Calculated properties

Compound, System, Method, Remark, "log10 of the reverse rate constant in s⁻¹ at 300 °C, per site at unit coverages"
reaction H2* + Cl* → HCl* + H* on Al-terminated RuAl(100) precovered with 5.6 Cl per nm², 1.07 nm² surface supercell, harmonic transition-state theory on optB88-vdW//rev-vdW-DF2, the same calculation in rev-vdW-DF2 missed its lab check on clean surfaces' barriers; an adsorbed state may be short-lived; the search may have missed a lower arrangement of the layer, 9.0